With rigid-ion Morse (force field), we obtain for TiZr2SiO8 [I-4m2] (+1% equibiaxial strain in (001)) a total energy per atom referenced to zero strain of 3.586 meV per atom and a mean biaxial stress (tension positive) of 4.849 GPa.
With PET-OMat-S (machine-learned potential), we obtain for FeSc3Y3Sb2 [Amm2] (under uniaxial strain of +1% in the [010] direction) a total energy per atom referenced to zero strain of 0.427 meV per atom and a uniaxial tensile stress (negative in compression) of 0.548 GPa.
With r²SCAN, we obtain for Ag5As [R32] (+1.6% equibiaxial strain in (0001)) (remark: doubtful: it includes the strain energy of another functional's geometry) a total energy per atom referenced to zero strain of -3.184 meV per atom.
Calculations on CrTi3ZrN5 [I4mm] (-2.4% biaxial strain in the (001) plane, other dimensions held) with PET-OMat-S (machine-learned potential) yield a total energy per atom referenced to zero strain of 24.04 meV per atom and a mean biaxial stress (tension positive) of -16.91 GPa.
With PET-OMat-S (machine-learned potential), we obtain for SnGe2Te3 [Cm] (-2% equibiaxial strain in (100)) a total energy per atom referenced to zero strain of 7.159 meV per atom and a mean biaxial stress (tension positive) of -1.956 GPa.
Calculations on BaCaTi2O6 [Fm-3m] (+1.2% biaxial strain in the (001) plane) with PET-OMat-S+D3(BJ) (machine-learned potential) yield a total energy per atom referenced to zero strain of 3.710 meV per atom and a mean biaxial stress (tension positive) of 3.962 GPa.
Calculations on ZnCdO2 [P-4m2] (under uniaxial strain of -0.75% in the [100] direction) with revPBE+D3 yield a total energy per atom referenced to zero strain of 0.160 meV per atom and a uniaxial tensile stress (negative in compression) of -0.424 GPa.
With GGA-PBEsol, we obtain for MgSnN2 [R3m] (+2% biaxial strain in the (11-20) plane) a total energy per atom referenced to zero strain of 8.029 meV per atom and a mean biaxial stress (tension positive) of 4.652 GPa.
Calculations on SnSiGe2 [P3m1] (under uniaxial strain of +2.4% in the [1-100] direction) with GFN1-xTB (tight binding) yield a total energy per atom referenced to zero strain of 2.421 meV per atom and a uniaxial tensile stress (negative in compression) of 1.444 GPa.
Calculations on Co6TaTi [P4/mmm] (+4.5% equibiaxial strain in (100)) with EAM (force field) yield a total energy per atom referenced to zero strain of 20.46 meV per atom and a mean biaxial stress (tension positive) of 5.040 GPa.
With MACE-MPA-0+D3(BJ) (machine-learned potential), we obtain for Zn2Mg3O5 [R-3m] (under uniaxial strain of -1.5% in the [0001] direction) a total energy per atom referenced to zero strain of 1.889 meV per atom and a uniaxial tensile stress (negative in compression) of -4.145 GPa.
Calculations on rutile VO2 (under uniaxial strain of +1% in the [001] direction) with PET-OMat-S (machine-learned potential) (remark: doubtful: it relaxed to a cell whose proportions differ from the given one's by over 8%) yield a total energy per atom referenced to zero strain of 0.755 meV per atom and a uniaxial tensile stress (negative in compression) of 2.469 GPa.
With SevenNet-l3i5 (machine-learned potential), we obtain for rock-salt ZrN [Fm-3m] (+1.5% biaxial strain in the (110) plane) a total energy per atom referenced to zero strain of 6.939 meV per atom and a mean biaxial stress (tension positive) of 5.896 GPa.
With CHGNet 0.3.0 (machine-learned potential), we obtain for Co5Ni [P2/m] (-0.75% biaxial strain in the (001) plane) a total energy per atom referenced to zero strain of 1.068 meV per atom and a mean biaxial stress (tension positive) of -2.052 GPa.
Calculations on a freestanding sheet of FeMnBr4 (+4% in-plane uniaxial strain perpendicular to the shortest lattice vector) with MACE-MPA-0 (machine-learned potential) yield a total energy per atom referenced to zero strain of 5.372 meV per atom and a uniaxial stress (tension positive) of 0.983 N/m.
With LDA, we obtain for In2GaAlAs4 [R3m] (-2.25% uniaxial strain along [0001]) a total energy per atom referenced to zero strain of 4.441 meV per atom and a uniaxial tensile stress (negative in compression) of -2.488 GPa.
With GGA-PBEsol, we obtain for GeSi2O6 [C2] (+2% equibiaxial strain in (001)) a total energy per atom referenced to zero strain of 1.974 meV per atom and a mean biaxial stress (tension positive) of 1.418 GPa.
With GGA-PBE, we obtain for CdO [F-43m] (-2% biaxial strain in the (110) plane) a total energy per atom referenced to zero strain of 4.606 meV per atom and a mean biaxial stress (tension positive) of -2.053 GPa.
With GGA-PBEsol, we obtain for TiZrO4 [Pmn2_1] (shear strain of +2.25% between the [100] and [010] directions) a total energy per atom referenced to zero strain of 0.550 meV per atom and a stress in shear of 0.425 GPa.
With GGA-PBEsol, we obtain for SnSi3 [P-4m2] (shear strain of +1.2% between the [001] and [100] directions) a total energy per atom referenced to zero strain of 0.530 meV per atom and a stress in shear of 0.619 GPa.
Calculations on a freestanding sheet of WS2 (+2% in-plane uniaxial strain perpendicular to the shortest lattice vector, other dimensions fixed) with r²SCAN yield a total energy per atom referenced to zero strain of 5.221 meV per atom and a uniaxial stress (tension positive) of 2.937 N/m.
Calculations on Ga3AlO6 [R3] (+0.8% equibiaxial strain in (10-10)) with GGA-PBEsol yield a total energy per atom referenced to zero strain of 1.325 meV per atom and a mean biaxial stress (tension positive) of 3.089 GPa.
With PET-OMat-S (machine-learned potential), we obtain for rock-salt HfN [Fm-3m] (-1.2% biaxial strain in the (001) plane) a total energy per atom referenced to zero strain of 6.350 meV per atom and a mean biaxial stress (tension positive) of -7.525 GPa.
Calculations on Ga2In5P4As3 [R3m] (+1% equibiaxial strain in (11-20)) with GFN1-xTB (tight binding) yield a total energy per atom referenced to zero strain of 1.663 meV per atom and a mean biaxial stress (tension positive) of 1.065 GPa.